| crystal | case | method | remark | Cr Hirshfeld charge [e] | Hirshfeld charge on the benzene ligand [e] | Hirshfeld partial charge on each coordinated CO [e] | unpaired spin population on chromium from Hirshfeld analysis | Hirshfeld spin population on the benzene ligand | Hirshfeld spin density on each carbonyl ligand |
|---|---|---|---|---|---|---|---|---|---|
| gaseous Cr(C6H6)(CO)2 | name: (benzene)dicarbonylchromium | ωB97X-D3(BJ) | a ground state's spin is unsure | 0.25 | -0.01 | -0.12 | 1.82 | -0.01 | 0.10 |